1. CoSi2 in Fm-3m, interstitial H, under 1 bar of H2, if no compound forms: r2SCAN (remark: not checked against measurements) log₁₀ solubility of H (H/host atomic ratio) at 100 °C -15.7, log₁₀ solubility of H (H/host atomic ratio) at 400 °C -10.0, log₁₀ solubility of H (H/host atomic ratio) at 800 °C -7.3
2. titanium silicocarbide (Ti3SiC2) in P63/mmc, no. 194, interstitial H, H2 partial pressure of 1 bar, provided no compound precipitates: RPBE on rescaled r2SCAN geometries (remark: not checked against measurements) log₁₀ solubility of H (H/host atomic ratio) at 100 °C -10.4, log₁₀ solubility of H (H/host atomic ratio) at 400 °C -7.3, log₁₀ solubility of H (H/host atomic ratio) at 800 °C -5.8